First-principles data

When amorphous silicon aluminum calcium oxynitride (Al/(Si+Al+Ca) = 0.17, Ca/(Si+Al+Ca) = 0.14, N/(N+O) = 0.25) is calculated with r2SCAN+rVV10 (remark: a learned potential made the glass), the Cahill minimum lattice thermal conductivity at room temperature is 1.2 W/(m K), the Cahill-Pohl minimum thermal conductivity at high temperature is 1.5 W/(m K), the longitudinal sound velocity is 7.12 km s⁻¹ and the shear wave speed is 4.08 km s⁻¹. When amorphous Hf55Al45 oxide is calculated with r2SCAN+rVV10 (remark: a learned potential made the glass), the Cahill minimum lattice thermal conductivity at room temperature is 1.1 W/(m K), the Cahill-Pohl minimum thermal conductivity at high temperature is 1.3 W/(m K), the longitudinal sound velocity is 5.62 km s⁻¹ and the shear wave speed is 2.92 km s⁻¹. When sulfur at the hafnium position in a-Hf–Si–O (16.7 at.% Hf, 16.7 at.% Si and 66.7 at.% O) (average over sites) is calculated with r²SCAN (remark: the same calculation in HSE06 failed its lab check; a learned potential made the glass), the ε(2+/1+) − Ev is 2.29 eV, the ε(1+/0) − Ev is 0.36 eV, the ε(0/1-) − Ev is 3.19 eV and the ε(2+/0) − Ev is 1.32 eV. When a-Hf0.87Ti0.13O2 is calculated with r²SCAN (remark: a learned potential made the glass), the static relative permittivity is 20.458. We ran r2SCAN+rVV10 on a-P0.1Te0.64Se0.26 (remark: a learned potential made the glass; its conductivities tend to be high) and found that its Cahill minimum lattice thermal conductivity at room temperature is 0.23 W/(m K), its Cahill-Pohl minimum thermal conductivity at high temperature is 0.23 W/(m K), its longitudinal sound velocity is 2.15 km s⁻¹ and its shear wave speed is 1.14 km s⁻¹. When a-Si0.75C0.17O0.08 (ρ = 2.451 g/cm³) is calculated with r2SCAN+rVV10 (remark: a learned potential made the glass), the harmonic heat capacity at 100 K is 0.260 J g⁻¹ K⁻¹, the harmonic heat capacity at 150 K is 0.432 J g⁻¹ K⁻¹, the harmonic heat capacity at 200 K is 0.566 J g⁻¹ K⁻¹, the harmonic heat capacity at 250 K is 0.666 J g⁻¹ K⁻¹, the harmonic heat capacity at room temperature is 0.741 J g⁻¹ K⁻¹ and the harmonic heat capacity at 400 K is 0.838 J g⁻¹ K⁻¹. When a-Zr0.55Ta0.21Al0.17Lu0.07O1.985 is calculated with r2SCAN+rVV10 (remark: a learned potential made the glass), the mean Born charge of Al is 3.05 e, the mean Born charge of Lu is 3.78 e, the mean Born charge of O is -2.43 e, the mean Born charge of Ta is 5.73 e and the mean Born charge of Zr is 5.14 e. When a-Al0.66Si0.24Ta0.1O1.72 is calculated with HSE06 (remark: a learned potential made the glass), the computed band gap including tail states is 5.315 eV.